TiLaB4 [P6/mmm, no. 191]; r²SCAN; mean Bader atomic volume of lanthanum: 18.8 Å3; mean Bader atomic volume of titanium: 8.3 Å3; mean Bader atomic volume of boron: 9.6 Å3
Bi5Ba5O13 [C2, no. 5]; r²SCAN with spin–orbit coupling; magnitude of the valence-band spin splitting: 91 meV; α (VB spin splitting): 0.82 eV Å; conduction-band spin splitting: 110 meV; CB spin-splitting coefficient α: 1.0 eV Å
TlPd3H [Pm-3m, no. 221]; HSE06; calculated E_gap: 0.00 eV
InCd2Hf [P4/mmm, no. 123]; r²SCAN; volume: 20.9 Å³ per atom
V6GaAs [Pm-3]; r²SCAN; volume-specific absorption cross-section σ_abs/V of a small sphere in H₂O (400–700 nm): 10 μm²/μm³; volume-specific absorption cross-section σ_abs/V of a small sphere in H₂O (700–1350 nm): 3.6 μm²/μm³
PtAuS2O8 [C2/m, no. 12]; r²SCAN; electron DOS mass mde: 4.5 m_e; effective density of states in the conduction band at room temperature: 2.4e+20 cm⁻³; ΔE to next CB (same spin): 1.04 eV; mh: 2.8 m_e; density of states effective mass of holes: 4.1 m_e; effective density of states for holes at room temperature: 2e+20 cm⁻³
RbCu4Cl7 [Pmn21]; r²SCAN+U+rVV10; volume: 22.9 Å³ per atom
AgNb3S6 [P63/mcm]; r²SCAN; Ag-site Vzz: -1.95 ×10²¹ V/m²; ηQ(Ag): 0.00; S-site Vzz: -3.30 ×10²¹ V/m²; ηQ(S): 0.84; magnitude of CQ(S): 5.54 MHz; highest NQR transition frequency for S: 3.08 MHz